Calculated properties

| formula | space group | case | theory | remark | result |
|---|---|---|---|---|---|
| reaction Mo(N(CH3)2)4* → Mo(CH3NCH2)(N(CH3)2)3* + H* on Mo(110) precovered with 4.6 NH per nm² | - | supercell area of 1.75 nm² | harmonic transition-state theory on optB88-vdW//rev-vdW-DF2 | the same calculation in rev-vdW-DF2 missed its lab check on clean surfaces' barriers; may be too fast, as any rise to the separated fragments isn't counted | log10 k_f(200 °C) in s⁻¹ 9.7; log10 k_f(300 °C) in s⁻¹ 10.3; log10 k_f(400 °C) in s⁻¹ 10.7; log10 of the reactive sticking probability at 300 °C, assuming no blocking by the layer 0.0 |
| N–Sb pair (neutral atoms, isolated) | - | lowest electronic state found, relative to the separated-atom limit | scalar-relativistic PBE0 | not checked against measurements | pair interaction energy at an interatomic distance of 1.6 Å -1.923 eV; pair interaction energy at an interatomic distance of 1.8 Å -3.198 eV |
| the reaction CCHO* → HCO* + C* on Ru(0001) | - | - | harmonic transition-state theory on optB88-vdW//rev-vdW-DF2 | the same calculation in rev-vdW-DF2 missed its lab check on barriers | log10 k_f(200 °C) in s⁻¹ 7.1; log10 k_f(300 °C) in s⁻¹ 8.1; log10 k_f(400 °C) in s⁻¹ 8.8; log₁₀(k_−1/s⁻¹), reverse step, per site with θ = 1 for each reacting adsorbate, T = 300 °C 7.4 |
| otherwise H-covered Si(001)-2×1 under +1.5% in-plane strain | - | reaction Cl* + H* → HCl(g) (recombinative desorption) with one atom from each of two neighbouring top atoms that aren't dimerised (SiH-Cl and SiH-H), 2.44 nm² supercell | transition-state theory on ωB97M-V//r²SCAN+rVV10 | r2SCAN+rVV10 missed its lab check on barriers; a lower path may exist | log10 of k in 1/s for the activated step at a temperature of 400 °C -4.6; log10 of k in 1/s for the activated step at a temperature of 600 °C -0.6; log10 of k in 1/s for the activated step at a temperature of 800 °C 1.9; log10 of k in 1/s for the activated step at a temperature of 1000 °C 3.7 |
| hydroxylated monoclinic ZrO2(-111), with 4.5 bridging OH per nm² | - | reaction O-H* + Ti(NMe2)4 → O-Ti(NMe2)3* + HNMe2 (first ligand exchange), 1.33 nm² cell | RPBE//r²SCAN+rVV10 | r2SCAN+rVV10 missed its lab check on barriers | ΔE‡ (from the adsorbed state) 0.26 eV; transition-state energy relative to the separated reactants 2.05 eV; reverse barrier from the adsorbed products 0.41 eV; overall reaction barrier, maximum energy rise from any state to a subsequent state, including product desorption 2.05 eV |
| cubic (zinc blende) Al0.75Sc0.25N with 6.25 cation% substitutional Be and compensating N vacancies (2.08% of N sites) | - | fully relaxed, single Al33Sc12Be3N47 SQS | GGA-PBEsol | not checked against measurements | ΔE vs. wurtzite (B4) 87.2 meV per formula unit |
| isolated Ni adatom on the clean (001) surface of tetragonal β-Mo2N-type W2N | - | - | transition-state theory on rev-vdW-DF2 | the same calculation in r2SCAN+rVV10 missed its lab check on barriers; the adatom is metastable, as it's lower once it enters or rearranges the surface; the surface is metastable, as it has a lower form | hopping rate per path in the second easiest direction at 25 °C 3.3e-07 s⁻¹; hopping rate per path in the second easiest direction at 100 °C 0.0019 s⁻¹; hopping rate per path in the second easiest direction at 250 °C 38 s⁻¹; hopping rate per path in the second easiest direction at 400 °C 9100 s⁻¹ |
| Pca2_1 HfO2(111) ferroelectric capacitor with Cu(111) electrodes under short-circuit boundary conditions | - | 6 cation planes thick, fcc Cu strained to fit the film, abrupt single-domain model, polarization counted from cubic fluorite, at the interface that the polarization points away from | r²SCAN+rVV10 | not checked against measurements; the electrode is strained by up to 6.2%; an electrode reconstructed | out-of-plane separation Δz between the film's outermost cations and the electrode's terminating plane 3.05 Å; buckling of the first electrode layer 1.15 Å; areal Bader charge density of the nearer half of the electrode 1.28 e/nm²; Bader atomic charge averaged over the film's outermost O atoms -1.29 e; maximum O–cation rumpling at the film's termination (positive for O outward) 1.17 Å |
| InGaZnO4 quenched into the amorphous state at 3 K ps⁻¹ | - | Zn atom (neighbours O at 1.87, 1.89, 2.13 and 2.18 Å; nearest metal Zn at 2.85 Å; 2.38 Å from the defect) at an O vacancy (charge +2; the missing O was bonded to 1 In, 2 Ga and 1 Zn; nearest metals In at 2.2 Å, Zn at 2.4 Å, Ga at 2.5 Å, Ga at 2.8 Å and In at 3.1 Å) | r²SCAN | not checked against measurements; a learned potential made the glass; without the cell's charged background, about 0.2 eV higher per unit of positive charge; with the core hole its sign may differ | initial-state Zn 1s core-level shift (CLS) from the mean Zn binding energy in the defect-free film 0.73 eV; initial-state contribution to the Zn 1s binding energy shift, referenced to the same atom with no defect present 0.74 eV |
| one Pt atom on unsupported monolayer h-BN with a hole formed by removing one N and its three neighbours, its 6 rim atoms replaced with O | - | - | HSE06+rVV10 on r²SCAN+rVV10 geometries | the same calculation in r2SCAN+rVV10 missed its lab check | E_bind at the most favourable binding site, free-atom reference, positive when bound 0.85 eV; E_TS (through-sheet penetration, free atom = 0) -0.14 eV; energy of the lowest-energy site referenced to the adatom on the pristine sheet 0.70 eV; transition-state energy of through-layer migration, adatom on the pristine layer as reference 1.42 eV |
| ReBe2 | No. 194 | r2SCAN-relaxed structure | r²SCAN + SOC + Boltzmann transport with a constant mean free path | the same calculation in r2SCAN missed its lab check | normal Hall coefficient at 295 K (low field along a, negative for n-type conduction) 0.864 ×10⁻¹⁰ m³/C; ordinary weak-field Hall coefficient at 295 K with the field along the c axis (negative for electron-like carriers) -2.34 ×10⁻¹⁰ m³/C; 295 K ordinary Hall coeff. (low field, avg. over directions, − for electrons, + for holes) -0.203 ×10⁻¹⁰ m³/C |
| SiO2(101) (α-cristobalite, 4.9 Si–CH3 nm⁻²) | - | C atom (in CO; bonded to O, and to C and Si of the surface) of reacted CO (turned into C2H3O (with CH3 from the slab, on Si)), adsorbed at a surface density of 0.61 × 10¹⁴ per cm² | r²SCAN ΔSCF on r²SCAN+rVV10 geometries | not checked against measurements; other products may be lower | initial-state contribution to the C 1s core-level shift relative to C bonded to O in gas-phase CO -1.02 eV |